Calculated properties

Task: estimate the PET-MAD-S 1.6 (machine-learned potential) result for GaScNAs (P3m1).
Answer: average volume per atom 18.2 Å^3/atom

Task: estimate the GFN1-xTB (tight binding) result for ordered PbS0.25Se0.75 (P4/mmm) (-3% axial strain in the [001] direction).
Answer: frequency of the lowest Γ-point optical mode (negative values denote imaginary frequencies) -93.51 cm⁻¹

Q: What does rev-vdW-DF2 give for ScAlO3 (R3m)?
A: The calculated energy band gap is 4.03 eV.

Q: What does PBE+D3(BJ) give for Ti5AlI2 (I4/mmm) (-2% uniaxial strain along [001])?
A: The average transverse strain is 0.324 %.